cubic InLiCs2Cl6 [Fm-3m, no. 225], fixed Cs2LiFeCl6 cell / TPSS / calculated smallest direct gap: 3.113 eV
monoclinic Si [C2/m, no. 12], +3.6% biaxial strain parallel to (010) / GFN1-xTB (tight binding) (remark: without LO-TO splitting) / highest optical phonon frequency at Γ: 415 cm-1 [experimental value: unstrained Si (diamond, Fd-3m): highest zone-centre phonon = 520.2 cm⁻¹ (single crystal, 298 K, Raman scattering)]